* W-Ru-Co compound W₂Ru₇Co (P3m1): BLYP average DOS within approximately ±0.2 eV of the Fermi level 0.911 states/eV per atom, spin polarization near EF -2.83 %, largest atomic spin magnetic moment 0.581 μB
* zirconium cobalt arsenide (ZrCoAs) (P4/nmm), constrained to the ZrIrAs lattice: DFT-LDA average DOS within approximately ±0.2 eV of the Fermi level 1.033 states/eV per atom